First-principles data

hexagonal Zr5BSb3 (space group P63/mcm) by DFT-PBEsol -> electron-phonon resistivity at 300 K along the direction of highest conductivity 23.66 uOhm cm, ratio of the largest to the smallest principal resistivity 1.85, electron-phonon resistivity at 77 K in the Ziman approximation 4.56 uOhm cm, phonon-limited TCR at 300 K 0.383 % per K, Drude scattering time τ at 300 K 22.6 fs, ħω_p (PBEsol) 2.52 eV
monoclinic PbTaO3F (space group P21/c) by DFT-HSE06 -> calculated band gap 4.70 eV
tetragonal HfBeGa2 (111) surface (space group P4/mmm) by DFT-r2SCAN -> surface energy γ 1.54 J/m2
Bi3SbTe6 (space group P21/m) by r2SCAN+rVV10 -> mass density 7.07 g/cc, formation energy ΔEcp relative to the most competing phases 43 meV atom⁻¹, cohesive energy Ec 2.74 eV per atom
tetragonal K2Zn2As2Br (001) surface (space group I4/mmm) by DFT-r2SCAN -> surface energy γ 0.32 J/m2
rhombohedral KPo4Te3 (space group R-3m) by r2SCAN, for the best-conducting or the mean polarisation (remark: above a zero of ε1 at 0.53 eV that is too damped to count) -> lowest plasmon energy ħω_p (highest-conductivity or averaged polarization) 5.26 eV
tetragonal CaFeN (space group P42/mmc) by DFT-r2SCAN -> E_f -0.72 eV per atom
cubic Sc4Ru3Al (310) surface (space group Im-3m) by DFT-r2SCAN -> surface energy γ 1.64 J/m2
Mg2Si5O12 (space group P2/c) by DFT-r2SCAN -> mass density 2.94 g/cc, formation energy ΔEcp relative to the most competing phases 49 meV atom⁻¹, cohesive energy Ec 6.20 eV per atom
tetragonal Na4Li2GeSbS2 (space group I4/mmm) by r2SCAN, from the optical spectrum -> free-carrier plasma energy 4.82 eV
monoclinic Cu2GaAlO4 (111) surface (space group C2/m) by DFT-r2SCAN -> valence band maximum below the vacuum level 4.81 eV
tetragonal InSb2 (space group P4/mmm) by r2SCAN+rVV10 -> mass density 6.91 g/cc, cohesive energy Ec 2.70 eV per atom, density of states at the Fermi level 0.504 per eV per atom
Ti4FeSb2 (space group I4/mcm) by DFT-r2SCAN -> E_f -0.46 eV per atom
Pd2Pt (space group Pnma), (102) surface by r2SCAN+rVV10 -> surface energy γ 2.05 J/m2
wurtsalt ZnZrN2 by HSE06 with spin-orbit coupling where it matters, at 300 K -> electron density-of-states effective mass (HSE06) 8.54 m₀
Fe3GaAsTe3 (space group P-3m1) by DFT-r2SCAN -> shear modulus 12 GPa, Young's modulus 31 GPa
tetragonal Ti2FeNiSb2 (space group I-42d) by LAK -> maximum atomic magnetic moment μ_max 1.98 Bohr magnetons, magnetisation μ0M 0.00 T
Li2SiAs2 (space group Fdd2) by DFT-r2SCAN -> B0 46 GPa
Li2SiS3 (space group Imm2), temperature: 300, grain: 20 by DFT-r2SCAN -> phonon thermal conductivity along the c axis at 300 K from r2SCAN Boltzmann transport calculations 9.22 W/m·K
cubic AlZr2S4 (space group Fd-3m) by r2SCAN, from the optical spectrum -> free-carrier plasma energy 3.13 eV
Li2BeSiS4 (space group I-42m) by DFT-HSE06 -> calculated minimum direct energy gap 3.89 eV, mass density 2.12 g/cc, formation energy ΔEcp relative to the most competing phases 50 meV atom⁻¹
rhombohedral CuSc2PS2 (space group R3m) by DFT-r2SCAN -> B0 94 GPa
triclinic Ti6O11 (space group P1) by r2SCAN+U, with HSE06's ε∞ -> static εr 39.8
orthorhombic YBiGaSbO7 (space group Imma) by DFT-r2SCAN -> volume 12.4 Å³/atom